Calculated properties

Random substitution of silicon by chlorine in ZrSi2 (zirconium disilicide) in Cmcm (5.9 per 100 lattice sites, or 9% of the Si sites) was studied in PBEsol, where its shortest distance from Cl to the nearest Cl equals 2.84 Å, its shortest distance from Cl to the nearest Zr equals 2.49 Å, its shortest distance from Cl to the nearest Si equals 2.48 Å, its shortest distance from Zr to the nearest Zr equals 3.49 Å, its shortest distance from Zr to the nearest Si equals 2.61 Å and its shortest distance from Si to the nearest Si equals 2.36 Å.
Within RPBE//rev-vdW-DF2, C2H4* → CH2CH* + H* on Rh(100) is found to have an activation barrier from the adsorbed reactant of 0.57 eV and an energy of the transition state relative to the gas-phase reactant of -0.09 eV.
A Zr-for-Si substitution (ZrSi) in TiSi (titanium monosilicide) in Pnma was studied in RPBE on r²SCAN geometries (remark: not checked against measurements), where its solution energy (against bulk Zr and bulk Si) equals 3.55 eV.
Within HSE06, a near-interface Ga dangling bond (three N neighbours) with an extra F, SiO2 on GaN(1-100) (0.6 Å into the GaN from interface 1) (remark: one site in one model; the site was built around H, so may be tight; a lower structure may be missing; not checked against measurements) is found to have a binding energy (positive if bound) relative to a free F atom (charge 0 before and after) of 5.04 eV, a binding energy (positive if bound) relative to a free F atom (Fermi level at the VBM of GaN) of 2.19 eV, a binding energy (positive if bound) relative to a free F atom (Fermi level at mid-gap of GaN) of 3.80 eV and a binding energy (positive if bound) relative to a free F atom (Fermi level at the CBM of GaN) of 5.04 eV.
Within optB88-vdW//rev-vdW-DF2, the decomposition of WOCl4* to WOCl3* + Cl* over silicon-terminated tetragonal WSi2(112) with preadsorbed hydrogen (7.2 atoms/nm²) (1.24 nm² cell) (remark: the same calculation in rev-vdW-DF2 missed its lab check on clean surfaces' barriers; the layer rearranges into a higher form than its reference, and a lower one may exist; the clean surface was searched harder than the layer; DFT didn't follow the whole path; the clean surface's value is doubtful; it binds differently on the clean surface) is found to have an energy of the transition state less that on the clean surface, both relative to the gas of 1.20 eV.
Within r²SCAN ΔSCF on r²SCAN+rVV10 geometries, a Mo atom (in C5MoO5; bonded to 5 C, and to O of the surface) of reacted Mo(CO)6 (split into C5MoO5 (on O) and CO (on W)) on W(110) with half a monolayer of O adsorbed at three-fold hollows in a (2×1) pattern (coverage 0.88 per nm²) (remark: its lab check passed, but had no case like this; its calibration, in a metal, may not carry over; other products may be lower; less sure for a transition metal in a compound) is found to have a core-level Mo 3d5/2 binding energy (from the Fermi level, calibrated to one measured line) of 228.10 eV.
the decomposition of SiCl4* to SiCl3* + Cl* over silicon-terminated tetragonal MoSi2(112) with preadsorbed iodine (5.6 atoms/nm²) (1.24 nm² cell) was studied in optB88-vdW//rev-vdW-DF2 (remark: the same calculation in rev-vdW-DF2 missed its lab check on clean surfaces' barriers; the surface itself rearranges; the barrier may be too high, as the path starts above the reactants' lowest state; the layer rearranges into a higher form than its reference, and a lower one may exist; the search may have missed a lower arrangement of the layer), where its activation barrier from the adsorbed reactant equals 2.15 eV.
Be-doped layered hexagonal ZnO (8.33% of cation sites, layers held flat) (clamped to the wurtzite phase's (0001) plane at -1% biaxial strain, one quasi-random Zn44Be4O48 cell) was studied in HSE06 on r²SCAN+rVV10 geometries (remark: this method missed its lab check), where its theoretical band gap (counting any defect levels) equals 3.0 eV.
Within HSE06, near-interface V_Ga, fully strained (pseudomorphic) Al0.5Ga0.5N on GaN(0001) (6.2 Å into the GaN from interface 1, the Ga face, (0001), of GaN against Al0.5Ga0.5N, at a site bonded to 4 N) (remark: one site in one model) is found to have a net spin moment (charge state -1) of 2 μB, a shortest distance across the vacancy, N-N (charge state -1) of 3.42 Å and a largest Hirshfeld spin of one atom, on N (charge state -1) of 0.74 μB.
Within HSE06-D3(BJ)//r²SCAN+rVV10, the reaction O-H* + Hf(NMe2)4 → O-Hf(NMe2)3* + HNMe2 (first ligand exchange) on rutile SnO2(110), hydroxylated with 4.7 terminal OH/nm² and 4.7 bridging OH/nm² (1.29 nm² cell) (remark: not checked against measurements; sensitive to the slab's thickness) is found to have a reaction energy (from the separated reactants to the adsorbed products, before desorption) of -2.24 eV.
One impact of a neutral 25 eV H atom on restructured a-Si3N4 with NH2 and NH (incident along the normal, on a line that passes 1.12 Å from N 4.2 Å below the top and 0.41 Å from Si 5.2 Å below the top, slab at 0 K, depths below the host's highest atom, negative above it) was studied in r²SCAN molecular dynamics (remark: one trajectory, not a mean; a learned potential made the glass), where its kinetic energy of the slab (at 5.6 fs) equals 0.00 eV, its kinetic energy of the slab (at 6.5 fs) equals 0.01 eV, its kinetic energy of the slab (at 8.5 fs) equals 0.51 eV, its kinetic energy of the slab (at 13.1 fs) equals 1.68 eV, its kinetic energy of the slab (at 20 fs) equals 0.83 eV and its kinetic energy of the slab (at 26.2 fs) equals 0.95 eV.
interstitial Zn near the interface of amorphous Al2O3 on amorphous InGaZn4O7 (1.9 Å into the amorphous InGaZn4O7 from interface 1, bonded to 4 O at charge +2, Fermi level at the VBM of amorphous InGaZn4O7, against hcp Zn) was studied in HSE06 (remark: one site in one model; includes a wider rearrangement of the stack; the defect moves or rebonds away from this site; a hybrid's energy for a metal is a doubtful reference; not checked against measurements), where its formation energy (charge +2) equals -4.53 eV.
The etch step (*GeH)(*Si)2Si(OH) + HF(g) + HF(g) → (*GeH)(*Si)2SiF + HF(g) + H2O(g) (HF replacing OH, with a second HF as the proton's relay) on dimerized Si0.5Ge0.5(100) with OH at the Si end and H at the Ge end of each dimer, on alternating sides of the row (at the Si that starts bonded to O at 1.66, Si at 2.35, Si at 2.36 and Ge at 2.47 Å, whose 1.66 Å bond breaks, 1.22 nm² cell) was studied in HSE06-D3(BJ)//r²SCAN+rVV10 with a CCSD(T) cluster correction (remark: not checked against measurements; one random arrangement of the alloy), where its co-adsorption energy of both molecules before reaction (negative if bound) equals -1.26 eV, its reaction energy (from the separated reactants to the separated products) equals -0.38 eV, its reaction energy (from the separated reactants to the adsorbed products, before desorption) equals -1.10 eV and its desorption energy of both gaseous products equals 0.72 eV.
Within r²SCAN+rVV10, the reaction Si-O + CH3OH → Si-OCH3 + H-O of one molecule with one Si-O bond in HfSiO4 with an amorphous structure (at one 1.6 Å bond picked for a low transition state, with the attacked Si bonded to 4 O, and the leaving O to 1 Si and 1 Hf at an angle of 151° to the bond) (remark: barely checked against measurements; a learned potential made the glass; probably about 0.2 eV too low, to judge by coupled cluster on molecules; the search is unsure in glasses with a metal; the attacked bond doesn't fully break) is found to have a transition-state energy (relative to the free gas and the empty glass) of 0.30 eV.
Within r²SCAN, an O atom (bonded to 3 In; 2.95 Å from the defect) at interstitial H (charge -1; as H on metal; nearest metals In at 1.9 Å, In at 1.9 Å, In at 2.3 Å, In at 3.0 Å and Zn at 3.6 Å) in amorphous InZnO_x (In/Zn = 5/1) (remark: not checked against measurements; a learned potential made the glass; usually not the lowest form at this charge; without the cell's charged background, about 0.2 eV higher per unit of positive charge; with the core hole its sign may differ) is found to have an initial-state O 1s binding-energy shift (relative to its element's mean in the defect-free film) of -0.57 eV and an initial-state O 1s binding-energy shift (relative to the same atom without the defect) of -0.08 eV.
Sn on Hf's site next to interstitial N in monoclinic HfO2 in P21/c (in its lowest form at each charge) was studied in DD-r²SCAN (remark: not checked against measurements), where its lowest principal value of the elastic dipole (positive if it expands the crystal) (charge -1, Fermi level at the valence band top) equals -0.2 eV, its middle principal value of the elastic dipole (positive if it expands the crystal) (charge -1, Fermi level at the valence band top) equals 6.9 eV and its highest principal value of the elastic dipole (positive if it expands the crystal) (charge -1, Fermi level at the valence band top) equals 10.6 eV.